According to r2SCAN meta-GGA, La2Ag2NiO4 (space group P4/mmm, tetragonal) has a formation energy per atom of -1.99 eV per atom.

At the r²SCAN+rVV10 level, MgCd5As4 (space group Pmmn) shows a formation energy per atom of -0.26 eV per atom.

According to HSEsol, Rh2SiAs2Te (space group P21, monoclinic) has a formation energy per atom of -0.72 eV per atom.

According to r2SCAN meta-GGA, SrCaTa4Si8O28 (space group P1, triclinic) has a formation energy per atom of -3.10 eV per atom.

At the r2SCAN meta-GGA level, Sr2Sc2Ta3Fe2Co2Sb5S2 (space group I-4m2) shows a formation energy per atom of -0.90 eV per atom.

At the r2SCAN meta-GGA level, Sc2ZnB6 (space group P6/mmm, hexagonal) shows a formation energy per atom of -0.51 eV per atom.

At the r2SCAN meta-GGA level, CrZrV2O6 (space group R3) shows a formation energy per atom of -2.82 eV per atom.

According to r2SCAN meta-GGA, HgAs2 (space group I4122, tetragonal) has a formation energy per atom of 0.03 eV per atom.

At the r2SCAN meta-GGA level, MgZn2BeO4 (space group I-42m) shows a formation energy per atom of -2.23 eV per atom.

According to r2SCAN meta-GGA, Be5Si2N6 (space group Pmm2, orthorhombic) has a formation energy per atom of -1.29 eV per atom.

At the r²SCAN+rVV10 level, ScPd2Au (space group P4/mmm, tetragonal) shows a formation energy per atom of -0.87 eV per atom.

At the r2SCAN meta-GGA level, Cd2PI (space group I-42d) shows a formation energy per atom of -0.40 eV per atom.

According to r²SCAN+rVV10, Sc3Zr2N5 (space group I4/mmm, tetragonal) has a formation energy per atom of -2.21 eV per atom.

According to r2SCAN meta-GGA, AgAuI2 (space group Cc, monoclinic) has a formation energy per atom of -0.17 eV per atom.

According to r²SCAN+rVV10, Ti5NbSb2 (space group P-4m2, tetragonal) has a formation energy per atom of -0.45 eV per atom.

At the r2SCAN meta-GGA level, Cs2Co2PtTe6 (space group P21/c, monoclinic) shows a formation energy per atom of -0.51 eV per atom.

At the vdW-DF-cx level, silicon ditelluride (space group P-3m1, trigonal) shows a formation energy per atom of 0.03 eV per atom.

According to r2SCAN meta-GGA, Pt5InBi (space group P4/mmm) has a formation energy per atom of -0.27 eV per atom.

According to r²SCAN+rVV10, MgIn2Cl6 (space group R3, rhombohedral) has a formation energy per atom of -1.53 eV per atom.

At the r2SCAN meta-GGA level, Sr7Ag3 (space group P63mc) shows a formation energy per atom of -0.17 eV per atom.

At the r2SCAN meta-GGA level, calcium nickel nitride (space group P42/mmc, tetragonal) shows a formation energy per atom of -0.76 eV per atom.

According to r2SCAN meta-GGA, Ba6Mg11F34 (space group P-1) has a formation energy per atom of -3.97 eV per atom.

According to HSE06 hybrid DFT, LaAlWO6 (space group P312, trigonal) has a formation energy per atom of -2.90 eV per atom.

At the r²SCAN+rVV10 level, Th5OsTe4 (space group P4/m) shows a formation energy per atom of -0.91 eV per atom.

At the r2SCAN meta-GGA level, La3PrSn4O14 (space group R-3m, rhombohedral) shows a formation energy per atom of -2.80 eV per atom.

According to r2SCAN meta-GGA, Ti5HgB8 (space group R-3m, rhombohedral) has a formation energy per atom of -0.97 eV per atom.

According to rev-vdW-DF2, Nb3B2C2 (space group R-3m, rhombohedral) has a formation energy per atom of -0.68 eV per atom.

At the r2SCAN meta-GGA level, Zn4Si8O17(BO3)2 (space group P1, triclinic) shows a formation energy per atom of -2.63 eV per atom.

At the r2SCAN meta-GGA level, NbCuGa2 (space group P4/mmm, tetragonal) shows a formation energy per atom of -0.32 eV per atom.

According to r2SCAN meta-GGA, V2MoRe (space group Fm-3m, cubic) has a formation energy per atom of -0.33 eV per atom.

At the r2SCAN meta-GGA level, Hf3CoRh2Bi3 (space group I-4m2, tetragonal) shows a formation energy per atom of -0.59 eV per atom.

At the r2SCAN meta-GGA level, SrNiAl2 (space group Cmcm, orthorhombic) shows a formation energy per atom of -0.45 eV per atom.